First-principles data

[HSE06 hybrid DFT] Ti4Nb3Pt2 (#164), Va_Ti[0] center (next to 4 Nb, 4 Pt and 6 Ti), 36-atom cell, from the pure elements (remark: doubtful: it includes the strain energy of another functional's geometry): defect formation energy = 3.3 eV